Calculated properties

At the GW (G0W0@r2SCAN) level, Ca2Cd3Se4Te [Cm] shows a calculated band gap of 1.45 eV. At the DFT-r2SCAN level, α-silver aluminum oxide (at 12 GPa) shows a lattice constant a of 2.813 Å, a lattice constant c of 18.12 Å, a density of 6.693 g/cm³, a mean distance to the nearest neighbour of 1.929 Å, a shortest distance from Ag to its first shell of neighbours of 2.068 Å and a longest distance from Ag to its first shell of neighbours of 2.068 Å. Experimentally, AgAlO2 (R-3m) at ambient pressure has a = 2.89, c = 18.27 Å.